Computed values

r2SCAN ΔSCF on r2SCAN+rVV10 geometries predicts that a C atom (bonded to 2 H, C and Zn, and to Hf of the surface) of intact adsorbed ZnEt2 on clean monoclinic HfO$_2$(001) surface (coverage 0.95 per nm²) (remark: its lab check passed, but had no case like this; the surface is metastable, as it has a lower form) has a BE(C 1s) relative to E$_{vac}$ of the surface prior to adsorption (single-line experimental calibration) of 289.35 eV.

HSE gives O$_\text{i}$ in monoclinic ZrO$_2$ in P2$_1$/c, monoclinic (net spin 0 μB at charge +2 and 1 μB at charge +1) (remark: one charge is never the lowest (negative U)) a generalised configuration coordinate offset ΔQ between the +2 and +1 charge states of 4.28 amu^½ Å and a maximum atomic displacement between charge states +2 and +1 of 0.56 Å.

r2SCAN on HSE06 geometries gives the (As$_\text{N}$ + Mn$_\text{Ga}$) complex in α-GaN (charge 0, spin 2, about C3v symmetry, nucleus: Ga with 4 N at 1.92 to 1.96 Å, 3.26 Å from the atom with the most spin, mean of 6 alike) (remark: the isotropic part lacks core polarization; in a test radical the isotropic part was over 25% off the all-electron value) an isotropic hyperfine parameter a(⁶⁹Ga) of 20.5 MHz and an axial hyperfine coupling constant b of ⁶⁹Ga (with A∥ = a + 2b) of 1.08 MHz.

HSE06 ΔSCF gives a C atom (bonded to 1 C at 1.53 Å and 3 Si at 1.94 to 1.99 Å; 1.7 Å from the defect's centre; 5.4 Å into the 4H-SiC from the interface) at a Si vacancy (charge +2; 5.3 Å into the 4H-SiC from the interface) in a stack of SiO2 on 4H-SiC(11-20) (remark: atoms' shifts narrowly missed their lab check; one small model of the interface; atoms move off their sites) a C 1s core-level shift relative to the same atom in the defect-free structure of 1.80 eV.

ωB97M-V//r2SCAN+rVV10 gives the reaction In(NMe3)* + 3 F* → In vacancy + InF3(NMe3)(g) at a top In atom (originally bonded to 6 F) on (01-12) facet of InF$_3$ (1.17 nm² cell) (remark: not checked against measurements; a state may be metastable) an energy required for desorption of the etch product of 4.32 eV.

ωB97X-D3(BJ) gives the reaction CpNi(NO)(g) + HCl(g) → NiCl(NO)(g) + C5H6(g) a H-C distance (new bond, second product) of 1.11 Å and a Mayer bond order (MBO) of the newly formed H–C bond in the second product of 0.92.

HSE06 on r2SCAN geometries predicts that V on Al's site at the threading edge (a-type) dislocation in AlN in P63mc (Burgers vector 1/3⟨11-20⟩, line along [0001], glide plane (1-100), core structure: 4 ring, one defect per 10.0 Å of line) (remark: not checked against measurements) has a stable q (core site, E$_F$ − E$_V$ = E$_g$/2) of 0.00 e, an equilibrium charge state q in the bulk for E$_F$ = E$_{VBM}$ + E$_g$/2 of 0.00 e, a +2/+1 charge-state transition energy at the dislocation core, referenced to the bulk valence band edge of 1.53 eV, a +1/0 charge-state transition energy at the dislocation core, referenced to the bulk valence band edge of 1.88 eV, a 0/-1 charge-state transition energy at the dislocation core, referenced to the bulk valence band edge of 3.39 eV and a (+2/+1) transition level above the bulk valence band maximum for the defect in bulk material of 1.32 eV.

DD-r2SCAN predicts that the (Hf$_\text{Si}$ + F$_\text{i}$) complex in alpha-quartz SiO$_2$ in P3$_2$21, trigonal (net spin 1 μB at charge 0 and 0 μB at charge -1, in a metastable form at charge -1) (remark: such values missed their lab check) has a vertical optical emission energy, conduction band to defect, charge 0 before capture of 4.80 eV, a vertical photoionization energy for electron emission from charge state -1 of 8.73 eV, an E$_{em}$ for hole capture at q = -1 (vertical, if radiative) of 1.85 eV and a vertical photoionization energy for hole emission from charge state 0 of 5.78 eV.

harmonic transition-state theory on r2SCAN+rVV10//rev-vdW-DF2 predicts that the breakup of surface-bound Mo(C$_6$H$_6$)$_2$ into adsorbed Mo(C$_6$H$_6$) and C$_6$H$_6$ fragments on the (110) face of molybdenum already carrying 9.1 NH per square nanometer (1.75 nm² cell) (remark: the same calculation in rev-vdW-DF2 missed its lab check on clean surfaces' barriers; the layer rearranges into a higher form than its reference, and a lower one may exist; the layer has a lower arrangement that the search missed; the barrier may be too high, as the path starts above the reactants' lowest state; the saddle has no imaginary mode on a rigid slab; DFT didn't follow the whole path; may be too fast, as any rise to the separated fragments isn't counted) has a log₁₀ of the forward rate constant k$_f$ (s⁻¹) at 200 °C of -0.5, a log₁₀ of the forward rate constant k$_f$ (s⁻¹) at 300 °C of 1.7 and a log₁₀ of the forward rate constant k$_f$ (s⁻¹) at 400 °C of 3.3.

r²SCAN predicts that Ga_i near the a-Al$_2$O$_3$/a-InGaZn$_4$O$_7$ interface (0.2 Å into the amorphous Al2O3 from interface 1, bonded to 4 O at charge +3, bonded to 3 O + 2 Zn at charge +1) (remark: one site in one model; a metastable level in HSE06; the same calculation in HSE06 missed its lab check) has a (+2/+1) charge transition level above the VBM of amorphous InGaZn$_4$O$_7$ of 1.19 eV.

PBEsol ΔSCF on r2SCAN geometries predicts that the (Ge$_\text{Si}$ + Vac$_\text{C}$) complex in 4H-SiC (4H polytype, charge -2, on the C site with 4 Si at 1.89 Å and the Si site with 4 C at 1.89 to 1.90 Å, atom: Si with 3 C at 2.05 to 2.14 Å, 2 Si at 2.47 Å and 1 Ge at 2.55 Å, 1.3 Å from the defect) (remark: such values missed their lab check; the frozen core may make Si's shifts 10 to 20% too large) has a Si 2p core-level shift relative to the same site in the perfect crystal of -1.20 eV and a ΔE$_B$(Si 2p) relative to the perfect-crystal Si site average of -1.17 eV.

BEEF-vdW on rev-vdW-DF2 geometries gives an ordered monolayer of the phosphonic acid C12H27O3P (R-PO(OH)2 → RPO3H* + ½ H2, R = dodecyl) on (0001) face of bare ruthenium (3.97 molecules per nm², 1 per cell) (remark: not checked against measurements) a ΔE$_{rxn}$ per molecule (vs uncoated surface + gas, negative if favourable) of -2.29 eV and a work function of the unfunctionalized surface of 5.23 eV.

DD-r2SCAN predicts that Te on As's site next to a vacancy of Al in zinc-blende AlAs in F-43m (in its lowest form at each charge) (remark: not checked against measurements) has a lowest eigenvalue of the elastic dipole tensor in charge state -1, with the Fermi level at the VBM (positive for lattice expansion) of -3.2 eV, a second-largest principal value of the elastic dipole tensor P$_{ij}$ at q = -1 with the Fermi level at the valence band edge (positive sign for expansion) of 1.1 eV and a highest principal component of the elastic dipole tensor, P$_{max}$ (charge state -1, Fermi level at the valence band maximum, positive for expansion of the host) of 2.6 eV.

HSE06-D3(BJ)//r2SCAN+rVV10 predicts that the etch step (*Si)3Si(OH) + H2O(g) + H2O(g) → (*Si)2Si(OH)2 + *SiH + H2O(g) (H2O breaking the Si-Si back bond, with a second H2O as the proton's relay) on slab of Si(111) in which every first-layer atom is bonded to one OH (1.15 nm² cell) (remark: its k-points omit Γ, so the gap may be too wide; the saddle covers only a later part of the step) has a theoretical electronic gap of the thin slab model at the TS geometry, counting surface states of 1.67 eV.

HSE06 on r2SCAN geometries gives an O atom (bonded to 3 In and 1 Zn; 3.80 Å from the defect) at an O vacancy (charge +2; the missing O was bonded to 1 In and 2 Zn; nearest metals Zn at 2.0 Å, Zn at 2.1 Å, In at 2.3 Å, Zn at 3.2 Å and In at 3.6 Å) in a-InZnO (In:Zn = 5:1) (remark: such values missed their lab check; a learned potential made the glass) a ¹⁷O NMR quadrupolar coupling parameter C_Q of -1.76 MHz.

binary-encounter-Bethe (BEB) theory on G0W0 levels//ωB97X-D3(BJ) gives gaseous GaCl2(OiPr) (name: dichloro(isopropoxo)gallium) (remark: this method missed its lab check) a maximum total EI cross section of 19.2 Å².